[DFT-PBE] ThFe2Si2 (No. 139): net spin moment = 0.0 μB per atom
[r2SCAN+rVV10] CrO(SO4) (No. 2): theoretical E_gap = 0.3 eV
[DFT-PBE] Ti2ZnB2 (No. 65): G-modulus = 141 GPa, Young's modulus of elasticity = 330 GPa
[r2SCAN+U] Ti2O2F (C2/c): atomic volume = 12 Å3/atom
[DFT-PBE] corundum-type thallium sesquioxide, no spin: ρ_calc = 10.08 g/cm³, cohesive energy (E_coh) = 3.28 eV/atom, total density of states (TDOS) at EF = 0.09 per eV per atom; vs experiment: Tl2O3 (Ia-3): density 9.65 g/cm³ (288 to 298 K, brown form), cohesive energy 3.12 eV per atom (heats of formation)
[DFT (r2SCAN)] CuNiGaO4 (Imma) (remark: the magnetic order is undecided): net spin moment = 0.0 μB per atom
[DFT (r2SCAN)] CrSiO3(OH) (No. 6): net spin moment = 0.0 μB per atom
[r2SCAN+rVV10] LaSc2S4 (No. 63): atomic volume = 21 Å3/atom